1. Cs2Rh2NiS4 (Cmme), -0.8% biaxial strain in the (001) plane: r²SCAN volume 25.1 Å³/atom